Computed values

## N occupying the oxygen site in underdense a-InGaZnO4 (ρ = 4.75 g cm⁻³), EF at CBM, vs. ½N2 and ½O2, original O-site coordination: 1 Ga (1.83 Å) + 2 In (2.10, 2.21 Å)
HSE06 (relaxed in HSE06) results
remark: a learned potential made the glass; not checked against measurements, and a related check on crystals missed; one site in one model
formation energy (charge +1): 6.31 eV
formation energy (charge 0): 4.60 eV
formation energy (charge -1): 4.02 eV

## the gas-phase dissociation C3F6 → CF3CCF2 + F, parent molecule: hexafluoropropene
CCSD(T)//ωB97X-D3(BJ) results
remark: not checked against measurements
bond dissociation energy at 0 K: 5.10 eV

## further O atom added to Ru(0001) with an existing O coverage of 11.8 atoms nm⁻², A = 1.02 nm²
r2SCAN+rVV10//rev-vdW-DF2 results
remark: the same calculation in rev-vdW-DF2 missed its lab check on clean surfaces
formation energy (against H2O(g) and H2(g)): 0.52 eV
change in adsorption energy from the clean surface (positive if weaker): 1.24 eV

## Al-terminated θ-CuAl2(110) / Si-terminated fluorite CoSi2(111) junction, stacking from bottom to top, 4:7 coincidence cell, strain ≤ 1.8%, close-packed rows rotated by 9° from one crystal to the next
r²SCAN results
remark: an idealized interface; a lower structure may exist
interlayer spacing (between the lower CuAl2 and the upper CoSi2): 1.73 Å
shortest Al-Si distance (between the lower CuAl2 and the upper CoSi2): 2.53 Å
shortest Al-Co distance (between the lower CuAl2 and the upper CoSi2): 2.28 Å
shortest Cu-Si distance (between the lower CuAl2 and the upper CoSi2): 2.41 Å
shortest Cu-Co distance (between the lower CuAl2 and the upper CoSi2): 2.35 Å

## clean Co(0001) single-crystal surface, ordered monolayer of the phosphonic acid C12H27O3P (R-PO(OH)2 → RPO3* + H2, R = dodecyl), 3.17 molecules/nm², 1 per cell
BEEF-vdW on rev-vdW-DF2 geometries results
remark: this kind of calculation missed its lab check; such changes were mostly too negative
change in work function on coating: -0.85 eV

## rhombohedral elemental phosphorus, structure optimized with r2SCAN
r²SCAN results
remark: without dispersion, so weakly bound layers or chains may lie too far apart
mean Fermi velocity: 7.83 ×10⁵ m/s

## amorphous InGaZnO_x (In/Ga/Zn molar ratio 1/3/6), Zn atom (bonded to 4 O; 2.65 Å from the defect) at interstitial H (charge -1; as a hydroxyl; nearest metals Ga at 2.4 Å, Zn at 2.6 Å, In at 2.7 Å, In at 2.7 Å and Zn at 3.0 Å)
HSE06 on r2SCAN geometries results
remark: such values missed their lab check; a learned potential made the glass; metals trap two of the electrons, and in HSE06 such forms are almost never as stable as charge +1
quadrupole coupling C_Q of ⁶⁷Zn: -13.8 MHz

## gaseous YF2
PBE0-D3(BJ) results
dipole moment: 2.72 D
HOMO energy: -4.76 eV
calculated HOMO-LUMO gap: 2.53 eV
zero-point energy: 8.0 kJ/mol
standard entropy at 298 K: 287 J/(mol K)
harmonic wavenumber of the strongest infrared band: 599 cm-1